Simulation summary

With r²SCAN, we obtain for Ba2Pd6AuGe (C2/m) an ε2 at 0.5 eV excluding the intraband (Drude) term of 22, an ε2 at 0.75 eV excluding the intraband (Drude) term of 23, an ε2 at 1 eV excluding the intraband (Drude) term of 18, an ε2 at 1.25 eV excluding the intraband (Drude) term of 15, an ε2 at 1.5 eV excluding the intraband (Drude) term of 21 and an ε2 at 2 eV excluding the intraband (Drude) term of 20.
Calculations on TaNb3In (C2/m) with r²SCAN yield an ε2 at 3 eV excluding the intraband (Drude) term of 19 and an ε2 at 5 eV excluding the intraband (Drude) term of 14.
With r²SCAN, we obtain for PdCuZn (P21/m) an ε2 at 3 eV excluding the intraband (Drude) term of 8.0 and an ε2 at 5 eV excluding the intraband (Drude) term of 5.3.
With r²SCAN, we obtain for Ba3Pt4In2 (C2/m) an ε2 at 0.5 eV excluding the intraband (Drude) term of 53, an ε2 at 0.75 eV excluding the intraband (Drude) term of 38, an ε2 at 1 eV excluding the intraband (Drude) term of 24, an ε2 at 1.25 eV excluding the intraband (Drude) term of 18, an ε2 at 1.5 eV excluding the intraband (Drude) term of 16 and an ε2 at 2 eV excluding the intraband (Drude) term of 13.
With r²SCAN+rVV10, we obtain for Ba2MgPt3Sb4 (P-4m2) an ε2 at 0.5 eV excluding the intraband (Drude) term of 43, an ε2 at 0.75 eV excluding the intraband (Drude) term of 35, an ε2 at 1 eV excluding the intraband (Drude) term of 22, an ε2 at 1.25 eV excluding the intraband (Drude) term of 16, an ε2 at 1.5 eV excluding the intraband (Drude) term of 11 and an ε2 at 2 eV excluding the intraband (Drude) term of 9.0.
With r²SCAN, we obtain for NdRuSi2 (P21/m) an ε2 at 3 eV excluding the intraband (Drude) term of 14 and an ε2 at 5 eV excluding the intraband (Drude) term of 9.6.
With r²SCAN, we obtain for Y2Rh2Ga (Immm) an ε2 at 3 eV excluding the intraband (Drude) term of 17 and an ε2 at 5 eV excluding the intraband (Drude) term of 7.6.
With r²SCAN, we obtain for Ti2Ni3Sn2 (R3m) an ε2 at 3 eV excluding the intraband (Drude) term of 20 and an ε2 at 5 eV excluding the intraband (Drude) term of 8.0.
Calculations on V3MnRu2 (P4/mmm) with r²SCAN yield an ε2 at 0.5 eV excluding the intraband (Drude) term of 74, an ε2 at 0.75 eV excluding the intraband (Drude) term of 41, an ε2 at 1 eV excluding the intraband (Drude) term of 32, an ε2 at 1.25 eV excluding the intraband (Drude) term of 34, an ε2 at 1.5 eV excluding the intraband (Drude) term of 28 and an ε2 at 2 eV excluding the intraband (Drude) term of 31.
Calculations on Ti2PdAu (P4/mmm) with r²SCAN yield an ε2 at 3 eV excluding the intraband (Drude) term of 11 and an ε2 at 5 eV excluding the intraband (Drude) term of 9.4.
With r²SCAN, we obtain for Sc2TaB6 (P6/mmm) an ε2 at 3 eV excluding the intraband (Drude) term of 15 and an ε2 at 5 eV excluding the intraband (Drude) term of 7.5.
With r²SCAN, we obtain for MgNiRh2 (P4/mmm) an ε2 at 3 eV excluding the intraband (Drude) term of 11 and an ε2 at 5 eV excluding the intraband (Drude) term of 4.5.
Calculations on Sc3Hf2Sb3 (P63/mcm) with r²SCAN yield an ε2 at 0.5 eV excluding the intraband (Drude) term of 35, an ε2 at 0.75 eV excluding the intraband (Drude) term of 29, an ε2 at 1 eV excluding the intraband (Drude) term of 32, an ε2 at 1.25 eV excluding the intraband (Drude) term of 29, an ε2 at 1.5 eV excluding the intraband (Drude) term of 17 and an ε2 at 2 eV excluding the intraband (Drude) term of 12.
With r²SCAN+rVV10, we obtain for Ag4SnTe5 (I4/m) an ε2 at 0.5 eV excluding the intraband (Drude) term of 89, an ε2 at 0.75 eV excluding the intraband (Drude) term of 36, an ε2 at 1 eV excluding the intraband (Drude) term of 18, an ε2 at 1.25 eV excluding the intraband (Drude) term of 12, an ε2 at 1.5 eV excluding the intraband (Drude) term of 9.7 and an ε2 at 2 eV excluding the intraband (Drude) term of 10.
Calculations on V6MnGa (Pm-3) with r²SCAN yield an ε2 at 0.5 eV excluding the intraband (Drude) term of 107, an ε2 at 0.75 eV excluding the intraband (Drude) term of 90, an ε2 at 1 eV excluding the intraband (Drude) term of 69, an ε2 at 1.25 eV excluding the intraband (Drude) term of 56, an ε2 at 1.5 eV excluding the intraband (Drude) term of 44 and an ε2 at 2 eV excluding the intraband (Drude) term of 29.
Calculations on LaMgGe2 (I41/amd) with r²SCAN yield an ε2 at 3 eV excluding the intraband (Drude) term of 17 and an ε2 at 5 eV excluding the intraband (Drude) term of 7.6.
With r²SCAN, we obtain for ZrCrAl5 (P4/mmm) an ε2 at 3 eV excluding the intraband (Drude) term of 15 and an ε2 at 5 eV excluding the intraband (Drude) term of 12.
Calculations on MnRh4Ga3 (Pmmm) with r²SCAN yield an ε2 at 3 eV excluding the intraband (Drude) term of 14 and an ε2 at 5 eV excluding the intraband (Drude) term of 7.0.
With r²SCAN, we obtain for TaNb2Rh5 (Pbam) an ε2 at 3 eV excluding the intraband (Drude) term of 27 and an ε2 at 5 eV excluding the intraband (Drude) term of 13.
Calculations on Mg2B (R-3m) with r²SCAN yield an ε2 at 0.5 eV excluding the intraband (Drude) term of 141, an ε2 at 0.75 eV excluding the intraband (Drude) term of 65, an ε2 at 1 eV excluding the intraband (Drude) term of 33, an ε2 at 1.25 eV excluding the intraband (Drude) term of 25, an ε2 at 1.5 eV excluding the intraband (Drude) term of 19 and an ε2 at 2 eV excluding the intraband (Drude) term of 20.
With r²SCAN, we obtain for LaPdAlSi2 (I-4m2) an ε2 at 3 eV excluding the intraband (Drude) term of 17 and an ε2 at 5 eV excluding the intraband (Drude) term of 9.5.
Calculations on AuTi3N2 (P63/mmc) with r²SCAN yield an ε2 at 3 eV excluding the intraband (Drude) term of 8.4 and an ε2 at 5 eV excluding the intraband (Drude) term of 8.5.
With r²SCAN, we obtain for Y2Au (Pnma) an ε2 at 0.5 eV excluding the intraband (Drude) term of 41, an ε2 at 0.75 eV excluding the intraband (Drude) term of 24, an ε2 at 1 eV excluding the intraband (Drude) term of 25, an ε2 at 1.25 eV excluding the intraband (Drude) term of 23, an ε2 at 1.5 eV excluding the intraband (Drude) term of 21 and an ε2 at 2 eV excluding the intraband (Drude) term of 17.
With r²SCAN, we obtain for MgCoZn2 (I4/mmm) an ε2 at 0.5 eV excluding the intraband (Drude) term of 7.1, an ε2 at 0.75 eV excluding the intraband (Drude) term of 14, an ε2 at 1 eV excluding the intraband (Drude) term of 21, an ε2 at 1.25 eV excluding the intraband (Drude) term of 32, an ε2 at 1.5 eV excluding the intraband (Drude) term of 32 and an ε2 at 2 eV excluding the intraband (Drude) term of 28.